First-principles data

Cs2Na3LiAs2 in Pm; PBEsol; bulk elastic modulus 15 GPa